Simulation summary

Hf₄AgZn [P4/mmm] was studied in r2SCAN, where its G-modulus equals 64 GPa and its tensile modulus equals 164 GPa.
Zr3SiC [Cmcm] was studied in r2SCAN, where its G-modulus equals 98 GPa and its tensile modulus equals 243 GPa.
Within r2SCAN, SnGe₃ [P4̄m2] is found to have a G-modulus of 42 GPa and a tensile modulus of 103 GPa.
Within r2SCAN, Rh₃Ir₂ [P2₁/m] is found to have a G-modulus of 190 GPa and a tensile modulus of 477 GPa.
ErScIn [P63/mmc] was studied in r2SCAN, where its G-modulus equals 41 GPa and its tensile modulus equals 102 GPa.
Within r2SCAN, HfZr [P6̄m2] is found to have a G-modulus of 53 GPa and a tensile modulus of 135 GPa.
BaCdSbF [P4/nmm] was studied in r2SCAN+rVV10, where its G-modulus equals 24 GPa and its tensile modulus equals 60 GPa.
Within r2SCAN, Ba₃La₄O₉ [R3] is found to have a G-modulus of 31 GPa and a tensile modulus of 84 GPa.
Within r2SCAN, Ga₂Si₂O₇ [C2/c] is found to have a G-modulus of 72 GPa and a tensile modulus of 182 GPa.
Within r2SCAN+rVV10, chalcopyrite CdSiAs₂ is found to have a G-modulus of 34 GPa and a tensile modulus of 89 GPa.
YZrN₂ [R3̄m] was studied in r2SCAN, where its G-modulus equals 156 GPa and its tensile modulus equals 378 GPa.
Within r2SCAN, ScTaN₂ [P6₃/mmc] is found to have a G-modulus of 212 GPa and a tensile modulus of 512 GPa.
Ba₇Bi₃O₂ [I4/mmm] was studied in r2SCAN, where its G-modulus equals 17 GPa and its tensile modulus equals 44 GPa.
Ca2NI [P63/mmc] was studied in r2SCAN+rVV10, where its G-modulus equals 38 GPa and its tensile modulus equals 94 GPa.
Within r2SCAN, Ti₃N [R3̄c] is found to have a G-modulus of 88 GPa and a tensile modulus of 224 GPa.
Ag₂SiO₃ [P2₁2₁2₁] was studied in r2SCAN, where its G-modulus equals 19 GPa and its tensile modulus equals 55 GPa.
Sc₄In₂O [I4/mmm] was studied in r2SCAN, where its G-modulus equals 44 GPa and its tensile modulus equals 111 GPa.
Within r2SCAN, YF₃ [P3̄c1] is found to have a G-modulus of 59 GPa and a tensile modulus of 154 GPa.
Within r2SCAN+rVV10, InAlSe₃ [P6₁] is found to have a G-modulus of 18 GPa and a tensile modulus of 46 GPa.
Within r2SCAN, Ba₂CaO₃ [P3̄m1] is found to have a G-modulus of 42 GPa and a tensile modulus of 108 GPa.
Within r2SCAN, zircon-type ScPO4 [I41/amd] is found to have a G-modulus of 88 GPa and a tensile modulus of 226 GPa.
Within r2SCAN, ZnWO4 [P2/c] is found to have a G-modulus of 55 GPa and a tensile modulus of 149 GPa.
YIn(BO₃)₂ [R3̄] was studied in r2SCAN, where its G-modulus equals 67 GPa and its tensile modulus equals 176 GPa.
Within r2SCAN, MnCoGa [I4mm] is found to have a G-modulus of 71 GPa and a tensile modulus of 186 GPa.
SrCa₂O₃ [Immm] was studied in r2SCAN, where its G-modulus equals 72 GPa and its tensile modulus equals 176 GPa.
Within r2SCAN, Hf2C [P42/mnm] is found to have a G-modulus of 107 GPa and a tensile modulus of 269 GPa.
HgNb₆Te₈ [P3̄] was studied in r2SCAN, where its G-modulus equals 43 GPa and its tensile modulus equals 105 GPa.
Within r2SCAN, rhombohedral LaWN₃ is found to have a G-modulus of 57 GPa and a tensile modulus of 155 GPa.
ZrIn3 [I4/mmm] was studied in r2SCAN, where its G-modulus equals 55 GPa and its tensile modulus equals 135 GPa.
Within r2SCAN+rVV10, SrP₃ [C2/m] is found to have a G-modulus of 32 GPa and a tensile modulus of 80 GPa.
Within r2SCAN, double perovskite Sr₂YTaO₆ is found to have a G-modulus of 80 GPa and a tensile modulus of 203 GPa.
Within r2SCAN+rVV10, ScCrC₂ [P6₃/mmc] is found to have a G-modulus of 143 GPa and a tensile modulus of 345 GPa.